Calculated properties

Within HSE06 hybrid DFT, substitutional magnesium on the hafnium site complexed with substitutional tin on the hafnium site in monoclinic HfO<sub>2</sub> in P2<sub>1</sub>/c, #14 (in its lowest form at each charge) (remark: not checked against measurements) is found to have a relaxation volume (charge -2, Fermi level at the valence band top) of 2.0 Å³, a relaxation volume (charge -2, Fermi level at the conduction band bottom) of 1.9 Å³, a slope of the formation energy with tensile biaxial strain in the (001) plane (charge -2, Fermi level at the valence band top) of -24 meV/% and a slope of the formation energy with tensile strain under uniaxial stress along [100] (charge -2, Fermi level at the valence band top) of -84 meV/%.
Within DFT (PBEsol), randomly distributed P_Al substitutional defects in NiAl in Pm-3m, #221 (6.1 per 100 lattice sites, or 12% of the Al sites) is found to have a density of 6.15 g/cm³ and a volume change from the perfect crystal with as many sites (uncertain by 0.5 points or more) of -0.4 %.
Within r2SCAN+rVV10 with HSE06 band edges, substitutional silicon on the bismuth site in rhombohedral Bi<sub>2</sub>Te<sub>3</sub> (with the pure elements as reservoirs) (remark: not checked against measurements) is found to have a formation energy with Fermi level in mid gap of 1.30 eV and a most stable charge with Fermi level in mid gap of -1 e.
Substitutional magnesium on the indium site complexed with substitutional zirconium on the indium site in bixbyite In<sub>2</sub>O<sub>3</sub> in Ia-3, #206 (charge 0, on the In site with 6 O at 2.18 Å and the In site with 6 O at 2.13 to 2.23 Å) was studied in r2SCAN meta-GGA, where its Bader charge of O (mean over 2 atoms 3.5 Å from the defect's centre) equals -1.33 e, its Bader charge of O (one atom 3.7 Å from the defect's centre) equals -1.33 e, its Bader charge of In (mean over 2 atoms 4.3 Å from the defect's centre) equals 1.92 e and its Bader charge of In (one atom 4.9 Å from the defect's centre) equals 1.93 e.
Within PBEsol ΔSCF on HSE06+D3(BJ) geometries, an O atom (bonded to 2 Al at 1.70 to 1.71 Å with an angle of 111°; 0.0 Å from the defect's centre; 1.6 Å into the amorphous Al2O3 from the interface) at an O dangling bond (backed by two Al) (charge -1; 1.6 Å into the amorphous Al2O3 from the interface) in a stack of a-Al<sub>2</sub>O<sub>3</sub>-coated MoS<sub>2</sub> monolayer (remark: atoms' shifts narrowly missed their lab check; one small model of the interface) is found to have a core-level O 1s binding-energy shift (relative to the mean line inside the amorphous Al2O3 without the defect) of -2.30 eV, an initial-state part of the O 1s shift (relative to the mean line inside the amorphous Al2O3 without the defect) of -2.08 eV and a final-state (screening) part of the O 1s shift (relative to the mean line inside the amorphous Al2O3 without the defect) of -0.22 eV.
Within LAK on r2SCAN geometries, an O atom (bonded to 2 In and 1 Ga; 3.02 Å from the defect) at an O vacancy holding two H (charge +2; as one H on metal and a hydroxyl; the missing O was bonded to 3 In and 1 Zn; nearest metals In at 2.1 Å, In at 2.3 Å, Zn at 2.3 Å, In at 2.6 Å and Ga at 3.3 Å) in amorphous indium gallium zinc oxide with an atomic ratio of In:Ga:Zn = 4:1:1 (remark: such values missed their lab check; a learned potential made the glass) is found to have a quadrupole coupling C_Q of ¹⁷O of 4.56 MHz.
The etch reaction AgCl(s) + HBr(g) → AgBr(g) + HCl(g) of bulk AgCl in Fm-3m was studied in rev-vdW-DF2//r2SCAN+rVV10 (remark: only r2SCAN+rVV10 has a lab check's verdict), where its overall reaction energy per atom removed equals 1.75 eV.
Within optB88-vdW on rev-vdW-DF2 geometries, an ordered monolayer of the carboxylic acid C3H6O2 (R-COOH → RCOO* + ½ H2, R = ethyl) on adsorbate-free Ni(111) surface (remark: not checked against measurements; a small difference, which magnifies errors) is found to have a reaction energy per added molecule (on going from 3.85 to 4.81 per nm², negative if favourable) of -1.4 eV and a reaction energy per added molecule (on going from 4.81 to 5.50 per nm², negative if favourable) of -0.5 eV.
Within r2SCAN-D4//ωB97X-D3(BJ), the gas-phase ligand exchange Ni(EtCp)2 + Al(CH3)3 → Ni(EtCp)(CH3) + Al(EtCp)(CH3)2 (remark: not checked against measurements) is found to have a reaction enthalpy at 298 K of 114.6 kJ/mol.
Within DD-PBE0 on HSE06 geometries, substitutional beryllium on the gallium site complexed with substitutional indium on the gallium site in hexagonal GaN (charge 0, spin 1/2, about C1 symmetry, nucleus: In with 4 N at 2.10 to 2.12 Å, part of the defect, 3.82 Å from the atom with the most spin) is found to have a net spin on the atom (in its Voronoi cell) of 0.000 electrons.
Bi at the coincidence boundary between Cu (111) and hexagonal wurtzite AlN (0001) terminated by Al (substituting for Cu 1.3 Å from the interface plane, one solute atom per 0.72 nm², matched at 13:9 surface cells, rotated by 13.9°, AlN strained by -2.2% and -2.2%) was studied in r2SCAN meta-GGA (remark: not checked against measurements; an idealized interface, with no sites tried inside the AlN), where its segregation energy from a substitutional site in bulk Cu (negative if bound) equals -0.90 eV.
Within rev-vdW-DF2, an ordered monolayer of the carboxylic acid C12H25NO2 (R-COOH → RCOO* + ½ H2, R = 11-aminoundecyl) on adsorbate-free Pt(111) surface (5 molecules per nm², 1 per cell) (remark: this kind of calculation missed its lab check) is found to have a monolayer thickness (from the uncoated surface's top atom to the molecules', not counting H) of 15.7 Å.
Within HSE06 at r2SCAN's lattice, substitutional beryllium on the boron site complexed with substitutional carbon on the boron site in c-BN (charge 0, Cs symmetry, atom: the defect's C, with 4 N as neighbours) is found to have a single-atom (Einstein) wavenumber (stiffest axis, with all other atoms held) of 1017 cm-1.
The band of the Si-Cl stretch of Cl bonded to Si (mixed with the symmetric Mo-Si stretch of Si bonded to Cl and three Mo; one mode per cell) at the reacting site after the step SiH2Cl2 → SiH2Cl* + Cl* on bare molybdenum (110) substrate (1.1 nm² cell) was studied in rev-vdW-DF2 (remark: the product may have lower forms), where its mean length of the stretching bonds equals 2.071 Å.
Within HSE06 ΔSCF on r2SCAN+rVV10 geometries, a Mo atom (in ClMoO2; bonded to 2 O and Cl, and to As of the surface) of the adsorbed product of the step MoO2Cl2 → MoO2Cl* + Cl* on clean InAs(110) slab (coverage 0.64 per nm²) (remark: not checked against measurements; the product may have lower forms; less sure, as electrons probably drifted into a level that the hole pulls down; less sure for a transition metal in a compound) is found to have a core-level Mo 3d5/2 binding-energy shift (relative to Mo bonded to 2 O and 2 Cl in gaseous MoO2Cl2) of -3.98 eV.
Randomly distributed Si_Fe substitutional defects in FeSi<sub>2</sub> in P4/mmm, #123 (6.2 per 100 lattice sites, or 19% of the Fe sites, begun with parallel moments) was studied in LDA on PBEsol geometries (remark: a cell changed shape, which a film might not allow), where its mean size of an atom's magnetic moment equals 0.02 μB and its largest size of an atom's magnetic moment equals 0.58 μB.
the elementary step WO<sub>2</sub>Cl<sub>2</sub>* → WO<sub>2</sub>Cl* + Cl* on tetragonal WSi<sub>2</sub>(112) (Si termination) with N(CH<sub>3</sub>)<sub>2</sub> pre-adsorbed at 4.0 per nm² (1.24 nm² cell) was studied in optB88-vdW//rev-vdW-DF2 (remark: the same calculation in rev-vdW-DF2 missed its lab check on clean surfaces' barriers; the saddle has no imaginary mode on a rigid slab; the surface itself rearranges; the layer rearranges into a higher form than its reference, and a lower one may exist; any barrier to entering the layer is left out), where its energy of the transition state relative to the gas-phase reactant equals -0.82 eV.
Within HSE06 hybrid DFT, Cr on Al's site in zinc-blende AlAs in F-43m (net spin 3 μB at charge 0 and 4 μB at charge -1) (remark: such values missed their lab check) is found to have a relaxation energy (charge 0, from the geometry of charge -1) of 0.19 eV, a Huang Rhys factor (charge 0, from the geometry of charge -1) of 11, an effective phonon energy (charge 0, along the 0/-1 configuration coordinate) of 15 meV, a relaxation energy (charge -1, from the geometry of charge 0) of 0.18 eV, a Huang Rhys factor (charge -1, from the geometry of charge 0) of 11 and an effective phonon energy (charge -1, along the 0/-1 configuration coordinate) of 15 meV.
A C atom (bonded to 2 H, N and C; one of 4 alike) of intact adsorbed Zr(NEtMe)4 on hydroxylated (-111) surface of monoclinic ZrO<sub>2</sub> with 4.5 bridging OH groups per nm² (coverage 0.75 per nm²) was studied in r2SCAN on r2SCAN+rVV10 geometries (remark: a bond of the surface opens), where its Bader charge of C (ground state) equals 0.41 e, its Bader charge of C (with the core hole, counting its charge) equals -0.73 e, its adsorbate's gain of Bader electrons with the core hole (which overstates the charge transfer) equals 0.15 and its range of the initial-state C 1s shifts over the like atoms (highest less lowest) equals 0.33 eV.
one additional C atom incorporated in an amorphous Ti<sub>35</sub>Al<sub>15</sub>N<sub>50</sub> matrix (in one cell, at the highest saddle of the easiest endless path, with nearby atoms N 1.90, Ti 1.94, Ti 2.15, Ti 2.19 Å away, without zero-point energy) was studied in PBEsol on rescaled r2SCAN geometries (remark: not checked against measurements; for H in metallic glasses such barriers are mostly above the measured ones; a learned potential made the glass), where its activation energy of permeation (per atom, from diamond) equals 2.57 eV.
Within r2SCAN meta-GGA, a Ga atom (bonded to 5 O; 3.99 Å from the defect) at interstitial H (charge +1; as a hydroxyl; nearest metals Ga at 2.4 Å, Ga at 2.4 Å, Ga at 3.0 Å, Ga at 3.1 Å and In at 3.4 Å) in amorphous oxide of In and Ga in the atomic ratio 1:2 (remark: such values missed their lab check; a learned potential made the glass) is found to have a quadrupole coupling C_Q of ⁷¹Ga of 8.4 MHz and a field-gradient asymmetry η of 0.77.
Within r2SCAN with half a core hole, an O atom (neighbours Ga at 1.83 Å (which has 4 O), Zn at 2.07 Å (4 O), In at 2.16 Å (6 O), In at 2.29 Å (6 O)) in amorphous In-Ga-Zn oxide (In:Ga:Zn = 1:1:2) (defect-free, quenched sample 8, 1 eV broadening, energy scale calibrated to ZnO's measured peak) (remark: not checked against measurements; a learned potential made the glass) is found to have a peak cross-section of the O K-edge absorption (1st of 4 peaks) of 0.98 Mb, a peak cross-section of the O K-edge absorption (2nd of 4 peaks) of 1.61 Mb, a peak cross-section of the O K-edge absorption (3rd of 4 peaks) of 0.82 Mb and a peak cross-section of the O K-edge absorption (4th of 4 peaks) of 0.38 Mb.
A Ga atom (bonded to 6 O; 3.48 Å from the defect) at interstitial H (charge -1; as H on metal; nearest metals In at 1.8 Å, In at 2.1 Å, In at 3.1 Å, Ga at 3.3 Å and Ga at 3.3 Å) in amorphous oxide of In and Ga in the atomic ratio 1:1 was studied in LAK on r2SCAN geometries (remark: such values missed their lab check; a learned potential made the glass; usually not the lowest form at this charge; includes a lasting rearrangement of the glass), where its quadrupole coupling C_Q of ⁷¹Ga equals -16.4 MHz.
the surface reaction SiH<sub>3</sub>N(CH<sub>3</sub>)<sub>2</sub>* → SiH<sub>2</sub>N(CH<sub>3</sub>)<sub>2</sub>* + H* on silicon-terminated CoSi<sub>2</sub>(111) precovered with 3.4 acac/nm² (1.49 nm² cell, acac: acetylacetonate) was studied in harmonic transition-state theory on RPBE//rev-vdW-DF2 (remark: the surface itself rearranges; the layer rearranges into a lower form than its reference; an adsorbed state may be short-lived; it may split as it lands; the layer has a lower arrangement that the search missed; counts from the reactant's rearranged layer; the top may be too high, as its layer is in a higher form than the reactant's; may be too fast, as any rise to the separated fragments isn't counted; the reactant is unbound in this method, so this means little), where its log10 of the forward rate constant in s⁻¹ (200 °C) equals -22.0, its log10 of the forward rate constant in s⁻¹ (300 °C) equals -16.6 and its log10 of the forward rate constant in s⁻¹ (400 °C) equals -12.7.
P trapped at a vacancy of Ti in TiSi in Pnma (P next to 2 Si and 6 Ti, one Si atom moved from its own site to a site of Ti) was studied in r2SCAN meta-GGA (remark: not checked against measurements), where its binding energy of interstitial P to the vacancy (positive if they attract, without zero-point energy) equals 2.80 eV and its binding energy of interstitial P to the vacancy (positive if they attract, with zero-point energy) equals 2.81 eV.
Within HSE06 ΔSCF on r2SCAN+rVV10 geometries, a Ti atom (in C4H12O4Ti; bonded to 4 O, and to O of the surface) of reacted Ti(OMe)4 (turned into C4H13O5Ti (with OH from the slab, on Si)) on Si(100)-(2×1), with one OH and one H on each dimer, and every OH on the same side of the row (coverage 0.85 per nm²) (remark: its lab check passed, but had no case like this; the surface is metastable, as it has a lower form; its calibration, in a metal, may not carry over; other products may be lower; less sure, as electrons probably drifted into a level that the hole pulls down; less sure for a transition metal in a compound) is found to have a core-level Ti 2p3/2 binding energy (from the vacuum level of the adsorbate-free surface, calibrated to one measured line) of 461.79 eV.
neutral Si–N hydrolysis of Si(NH<sub>2</sub>)<sub>2</sub>(OH)-NHSiH<sub>3</sub> (Si3N4 cluster model) in water (4 further explicit waters, in pure water, associative path) was studied in ωB97M-V/SMD//B3LYP-D4 (remark: this method missed its lab check), where its Gibbs energy of the third intermediate relative to the separated reactants (adduct, 25 °C) equals 30.4 kJ/mol, its Gibbs energy of the fourth intermediate relative to the separated reactants (adduct, 25 °C) equals 18.5 kJ/mol, its Gibbs energy of the fifth transition state relative to the separated reactants (Si-N breaks, 25 °C) equals 24.6 kJ/mol and its Gibbs energy of the product complex relative to the separated reactants (25 °C) equals -41.0 kJ/mol.
PtAl<sub>2</sub> in Fm-3m, #225 (fluorite-type structure, under a constant hydrostatic pressure of 4 GPa, in shear on (001) along [110], other stresses relaxed, stress and strain counted from the hydrostatic state) was studied in DFT (PBEsol) (remark: not checked against measurements; in r2SCAN an instability sets in before the peak), where its ideal shear strength (first peak of the true stress) equals 7.16 GPa and its engineering shear strain at the peak stress equals 26.9 %.
Within HSE06 (partly with r2SCAN force constants) + T-matrix and Boltzmann transport, substitutional nickel on the gallium site in zinc-blende GaAs (neutral, 3 unpaired electrons, 1e20 defects/cm³) (remark: the same calculation in r2SCAN missed its lab check; leaves out scattering by the defect's spin or reorientation; from a small supercell, whose images affect the defect strongly) is found to have a mean phonon-defect scattering rate (0.5 THz) of 0.043 ns⁻¹, a mean phonon-defect scattering rate (1 THz) of 1.5 ns⁻¹, a mean phonon-defect scattering rate (1.5 THz) of 24 ns⁻¹, a mean phonon-defect scattering rate (2 THz) of 25 ns⁻¹, a mean phonon-defect scattering rate (3 THz) of 38 ns⁻¹ and a mean phonon-defect scattering rate (4 THz) of 8.8 ns⁻¹.
Within PBEsol on HSE06 geometries, Ag on Zn's site next to In on Zn's site in wurtzite ZnO in P63mc (charge +1, spin 1/2, about C1 symmetry, nucleus: O with 4 Zn at 1.97 to 2.01 Å, 3.06 Å from the atom with the most spin) is found to have an isotropic ¹⁷O hyperfine coupling a of -10.7 MHz, an axial ¹⁷O hyperfine coupling b (A∥ = a + 2b) of -2.35 MHz, a quadrupole coupling eQVzz/h of ¹⁷O of 0.69 MHz and a net spin on the atom (in its Voronoi cell) of 0.016 electrons.
Within r2SCAN meta-GGA, B3-type GaN with cation-site occupancies of 8.33% Mg and 8.33% Sn (stress-free, one quasi-random Ga40Mg4Sn4N48 cell) (remark: not checked against measurements) is found to have an energy relative to the wurtzite phase of 6.0 meV per formula unit.
the reaction Al(acac)I* → Al(acac)* + I* on Al/Cu-terminated η2-CuAl(001) (axes b < c < a) (acac: acetylacetonate) was studied in RPBE//rev-vdW-DF2 (remark: this method puts whole depositions too far uphill), where its reaction energy (each species adsorbed separately) equals 0.53 eV.